Simulation summary

- molybdenum (110) surface with an ordered (2×1) oxygen adlayer in three-fold hollows at half-monolayer coverage, inhibitor layer of butanethiol (bound by BuSH → C4H9S* + ½ H2), 1.82 nm² cell: RPBE//r2SCAN+rVV10 (remark: r2SCAN+rVV10 missed its lab check on layers' densities and losses) ΔE_rxn per added molecule, 3.3 → 3.9 nm⁻² -0.16 eV, ΔE_rxn per added molecule, 3.9 → 4.4 nm⁻² -0.83 eV, ΔE_rxn per added molecule, 4.4 → 5 nm⁻² 1.24 eV, ΔE_rxn per added molecule, 5 → 5.5 nm⁻² 2.24 eV
- clean W(110), inhibitor layer of hexanethiol (bound by HexSH → C6H13S* + ½ H2), 1.48 nm² cell: RPBE//r2SCAN+rVV10 (remark: r2SCAN+rVV10 missed its lab check on layers' densities and losses) ΔE_rxn per added molecule, 0 → 0.7 nm⁻² -1.42 eV, ΔE_rxn per added molecule, 0.7 → 1.3 nm⁻² -1.51 eV, ΔE_rxn per added molecule, 1.3 → 2 nm⁻² -1.08 eV, ΔE_rxn per added molecule, 2 → 2.7 nm⁻² -1.16 eV, ΔE_rxn per added molecule, 2.7 → 3.4 nm⁻² -1.74 eV, ΔE_rxn per added molecule, 3.4 → 4 nm⁻² -1.11 eV
- a-SiO2 with a surface OH coverage of 4.1 per nm², inhibitor layer of phenol (bound by phenol + OH* → C6H5O* + H2O), 1.45 nm² cell: ωB97M-V//r2SCAN+rVV10 (remark: r2SCAN+rVV10 missed its lab check on layers' densities and losses; one patch of a glass that a learned potential made; the slab has a lower form; this layer may not form) ΔE_rxn per added molecule, 0 → 0.7 nm⁻² -0.36 eV, ΔE_rxn per added molecule, 0.7 → 1.4 nm⁻² -0.20 eV, ΔE_rxn per added molecule, 1.4 → 2.1 nm⁻² -0.08 eV, ΔE_rxn per added molecule, 2.1 → 2.8 nm⁻² -0.38 eV, ΔE_rxn per added molecule, 2.8 → 3.4 nm⁻² -0.26 eV, ΔE_rxn per added molecule, 3.4 → 4.1 nm⁻² 0.04 eV
- bare TiN(100) slab, inhibitor layer of trimethoxy(phenyl)silane (bound by SiPh(OMe)3 → SiC8H11O2* + CH3O*), 1.78 nm² cell: rev-vdW-DF2//r2SCAN+rVV10 (remark: r2SCAN+rVV10 missed its lab check on layers' densities and losses) ΔE_rxn per added molecule, 0 → 0.6 nm⁻² -1.77 eV
- bare monoclinic HfO2(001), ordered monolayer of the amine C6H7N (R-NH2 → RNH2*, R = phenyl): rev-vdW-DF2 (remark: not checked against measurements; a small difference, which magnifies errors; at one density or more, includes a rearrangement of the surface) incremental reaction energy per added molecule (2.53 → 3.79 nm⁻², negative if exothermic) -1.4 eV
- clean Cu(100), ordered monolayer of the alkyne C10H18 (R-C≡CH → RCC* + ½ H2, R = octyl): BEEF-vdW on rev-vdW-DF2 geometries (remark: not checked against measurements; a small difference, which magnifies errors) incremental reaction energy per added molecule (3.94 → 4.51 nm⁻², negative if exothermic) -0.9 eV, incremental reaction energy per added molecule (4.51 → 5.26 nm⁻², negative if exothermic) -1.4 eV
- a-Si3N4 with an areal density of 4.3 per nm² for NH2 and 4.3 per nm² for NH, inhibitor layer of chlorotrimethylsilane (bound by SiMe3Cl + H* → SiC3H9* + HCl), 1.16 nm² cell: HSE06-D3(BJ)//r2SCAN+rVV10 (remark: r2SCAN+rVV10 missed its lab check on layers' densities and losses; one patch of a glass that a learned potential made; the slab has a lower form; this layer may not form) ΔE_rxn per added molecule, 0 → 0.9 nm⁻² -0.01 eV, ΔE_rxn per added molecule, 0.9 → 1.7 nm⁻² 0.02 eV
- clean alpha-Al2O3 (0001), ordered monolayer of the phosphonic acid C11H23O3P (R-PO(OH)2 → RPO3H* + H*, R = undec-10-enyl, H* on a surface anion): BEEF-vdW on rev-vdW-DF2 geometries (remark: not checked against measurements; a small difference, which magnifies errors; at one density or more, protons moved, so the layer isn't quite the equation's product; at one density or more, includes a rearrangement of the surface) incremental reaction energy per added molecule (2.56 → 3.41 nm⁻², negative if exothermic) -2.3 eV, incremental reaction energy per added molecule (3.41 → 5.11 nm⁻², negative if exothermic) -2.0 eV